Calculated properties

Fe2MgSr3O9 (P-3m1), -4.5% biaxial strain in the (0001) plane, other dimensions held by DFT-HSE06 → calculated band gap Eg 1.5 eV
Ni10Mn (C2/m) by DFT-PBEsol → calculated band gap Eg 0.0 eV
Hf2TiWAlN5 (Imm2), +2% uniaxial strain along [010] by DFT-r2SCAN → calculated band gap Eg 0.0 eV
Sn3Ag2Au2 (Amm2), on the lattice of Ni2Ag2Sn3 by DFT-HSE06 → calculated band gap Eg 0.0 eV
Ru7Ir5 (P3m1) by mBEEF → calculated band gap Eg 0.0 eV
CoIn2Si2 (C2/m), on the lattice of CoAl2Si2 by DFT (LDA) → calculated band gap Eg 0.0 eV
Al2Cu6Ni3Ir (P3m1) by DFT-PBEsol → calculated band gap Eg 0.0 eV
PdNbSi (Pnma), +2.4% biaxial strain in the (010) plane, other dimensions held by optB88-vdW → calculated band gap Eg 0.0 eV
WRuO5 (Amm2), +1.5% biaxial strain in the (100) plane by HSE03 → calculated band gap Eg 0.0 eV
Mg2As2O7 (P-1) by PBE0-1/3 → calculated band gap Eg 6.9 eV
CdLiRb2F6 (Fm-3m), -0.5% biaxial strain in the (001) plane by OFR2 → calculated band gap Eg 0.0 eV
Au3Cu3Pt2 (Pm), Pm order with 33% unlike pairs by TM → calculated band gap Eg 0.0 eV